DFT results

At the HSE06 hybrid DFT level, CaWO4 (P2/c) shows a theoretical minimum direct band gap of 5.13 eV and a theoretical E_gap with SO coupling of 4.95 eV. According to r2SCAN+D4, orthorhombic holmium tritelluride (HoTe3) (Cmcm, No. 63) has a bulk modulus of 44 GPa. At the r2SCAN+rVV10 level, 1T-hafnium(IV) telluride shows a V/N of 30.9 Å^3/atom. According to r2SCAN+rVV10, the (110) surface of Tl3TaSe4 (I-43m) has an electron affinity (semilocal DFT) of 2.99 eV and an ionisation potential from a semi-local functional of 5.42 eV. At the r2SCAN+rVV10 level, Na4Ge2Te5 (P-1) shows a modulus of rigidity of 12 GPa and a modulus of elasticity of 30 GPa. At the HSE06+D3 level, Ag2MgGeTe4 (I-42m) shows a theoretical minimum direct band gap of 0.92 eV, a theoretical E_gap with SO coupling of 0.68 eV, a crystal density of 5.63 g/cm³ and an E_hull (compound itself excluded from the hull) of 80 meV atom⁻¹. According to r2SCAN, against HSE06's band edges, Cu in an interstitial position (Cu_i) in orthorhombic NbTaO5 (Pnma, No. 62) has a depth ΔE of the deepest defect level from the closer of E_c and E_v of 1.56 eV. According to r2SCAN meta-GGA, orthorhombic lanthanum yttriate (LaYO3) (Ibca, No. 73) has a bulk modulus of 130 GPa. At the DFT (PBEsol) level, an isolated V impurity in tetragonal Zr2YN3 (I4/mmm, No. 139) shows a V solution enthalpy of -0.69 eV, a heat of solution of vanadium at its solubility limit of 1.03 eV and a ΔV_rel(V) of -10.3 Å3. At the r2SCAN meta-GGA level, the (001) surface of orthorhombic SrPbO3 (Pnma) shows a r2SCAN molecular adsorption energy of N2 of -0.15 eV. At the r2SCAN+rVV10 level, the (10-11) surface of BaLa2Te3 (P-3m1) shows a surface formation energy of 0.71 J m⁻². According to vdW-DF-cx, TaNbSe (P4/nmm) has a net spin moment of 0.00 Bohr magnetons per atom.